1. triclinic C10H24Br6Ga2P2 in P-1: r2SCAN+rVV10 band centre from the valence band top (filled shells, H 1s) -4.77 eV, electrons per atom (filled shells, Br 4p) 5.4, band centre from the valence band top (filled shells, Br 4p) -1.09 eV
2. monoclinic Cu3Ga3Te4Se2 in Cc: r2SCAN+rVV10 band centre from the valence band top (filled shells, Te 5s) -11.85 eV, electrons per atom (filled shells, Te 5p) 4.4, band centre from the valence band top (filled shells, Te 5p) -3.41 eV, electrons per atom (filled shells, Se 4p) 4.6, band centre from the valence band top (filled shells, Se 4p) -4.07 eV
3. Tl2CuCdBr5 in Cmc21: r2SCAN+rVV10 band centre from the valence band top (filled shells, Cd 4d) -9.04 eV, electrons per atom (filled shells, Br 4p) 5.5, band centre from the valence band top (filled shells, Br 4p) -3.43 eV
4. rhombohedral CaUAs2 in R-3m: r2SCAN+rVV10 band centre from the valence band top (filled shells, As 4p) -2.13 eV
5. monoclinic Bi2MnSe4 in C2/m: r2SCAN+rVV10 band centre from the valence band top (filled shells, Se 4p) -2.81 eV
6. tetragonal RbTlCl2 in P4/mmm: r2SCAN+rVV10 band centre from the valence band top (filled shells, Cl 3p) -1.77 eV
7. CsPbCuS2 in P2/c: r2SCAN+rVV10 band centre from the valence band top (filled shells, Cu 3d) -2.19 eV, electrons per atom (filled shells, S 3p) 4.9, band centre from the valence band top (filled shells, S 3p) -2.45 eV
8. monoclinic Rb2LiUS4 in P2/m: r2SCAN+rVV10 band centre from the valence band top (filled shells, S 3p) -1.74 eV
9. TlOsHCl6 in Cm: r2SCAN+rVV10 band centre from the valence band top (filled shells, H 1s) -7.46 eV, electrons per atom (filled shells, Cl 3p) 5.3, band centre from the valence band top (filled shells, Cl 3p) -3.41 eV
10. monoclinic In3AsSe3 in Cm: r2SCAN+rVV10 band centre from the valence band top (filled shells, As 4p) -2.76 eV, electrons per atom (filled shells, Se 4p) 4.5, band centre from the valence band top (filled shells, Se 4p) -2.67 eV
11. In4As3P in P-43m: r2SCAN+rVV10 band centre from the valence band top (filled shells, As 4p) -2.51 eV, electrons per atom (filled shells, P 3p) 3.8, band centre from the valence band top (filled shells, P 3p) -2.78 eV
12. trigonal RbNaPbCl6 in P312: r2SCAN+rVV10 band centre from the valence band top (filled shells, Cl 3p) -0.82 eV
13. monoclinic Pb4HgBr8 in C2/m: r2SCAN+rVV10 band centre from the valence band top (filled shells, Br 4p) -2.53 eV
14. TlCaFeCl5 in C2/c: r2SCAN+U+rVV10 band centre from the valence band top (filled shells, Cl 3p) -2.48 eV
15. Li3LuAs2 in P-3m1: DFT-r2SCAN band centre from the valence band top (filled shells, As 4p) -2.68 eV
16. triclinic TlCoFe2Br8 in P1: r2SCAN+U+rVV10 band centre from the valence band top (filled shells, Fe 3d) -4.89 eV, electrons per atom (filled shells, Br 4p) 5.5, band centre from the valence band top (filled shells, Br 4p) -2.27 eV
17. trigonal KNaTeBr6 in P312: r2SCAN+rVV10 band centre from the valence band top (filled shells, Br 4p) -1.28 eV
18. triclinic Rb2SnTe3 in P-1: r2SCAN+rVV10 band centre from the valence band top (filled shells, Te 5s) -9.95 eV, electrons per atom (filled shells, Te 5p) 4.7, band centre from the valence band top (filled shells, Te 5p) -1.20 eV
19. trigonal KTlCaCl6 in P-31c: r2SCAN+rVV10 band centre from the valence band top (filled shells, Cl 3p) -0.84 eV
20. orthorhombic CsBaPS4 in Pnma: r2SCAN+rVV10 band centre from the valence band top (filled shells, S 3p) -2.01 eV
21. monoclinic K3Ba2NpS6 in C2/m: r2SCAN+rVV10 band centre from the valence band top (filled shells, Np 5f) -1.00 eV, electrons per atom (filled shells, S 3p) 5.0, band centre from the valence band top (filled shells, S 3p) -1.52 eV
22. monoclinic Tl2HgBr4 in C2/m: r2SCAN+rVV10 band centre from the valence band top (filled shells, Br 4p) -1.66 eV
23. monoclinic TlNb2PS10 in Pc: r2SCAN+rVV10 band centre from the valence band top (filled shells, S 3p) -3.66 eV
24. trigonal Mg2In2Se4S in P-3m1: r2SCAN+rVV10 band centre from the valence band top (filled shells, S 3p) -2.03 eV
25. Cs2SnSe2S in C2/m: r2SCAN+rVV10 band centre from the valence band top (filled shells, Se 4p) -0.81 eV, electrons per atom (filled shells, S 3p) 4.8, band centre from the valence band top (filled shells, S 3p) -2.03 eV
26. orthorhombic RbTlBr4 in Pnna: r2SCAN+rVV10 band centre from the valence band top (filled shells, Br 4p) -0.98 eV
27. Sr2ScGaTe5 in Cmc21: r2SCAN+rVV10 band centre from the valence band top (filled shells, Te 5s) -10.50 eV, electrons per atom (filled shells, Te 5p) 4.8, band centre from the valence band top (filled shells, Te 5p) -1.98 eV
28. orthorhombic BaGdAgSe2S in Cmcm: r2SCAN+rVV10 band centre from the valence band top (filled shells, Gd 4f) -4.73 eV, electrons per atom (filled shells, Se 4p) 5.0, band centre from the valence band top (filled shells, Se 4p) -1.93 eV, electrons per atom (filled shells, S 3p) 5.0, band centre from the valence band top (filled shells, S 3p) -2.74 eV
29. BaGeS2 in Pmc21: r2SCAN+rVV10 band centre from the valence band top (filled shells, S 3p) -2.21 eV
30. rhombohedral Li3Tl3CdBr8 in R-3m: r2SCAN+rVV10 band centre from the valence band top (filled shells, Br 4p) -1.97 eV
31. cubic Tl6MnBr8 in Fm-3m: r2SCAN+U+rVV10 band centre from the valence band top (filled shells, Br 4p) -1.99 eV
32. monoclinic CsBeInI4 in P21/m: r2SCAN+rVV10 band centre from the valence band top (filled shells, I 5p) -2.02 eV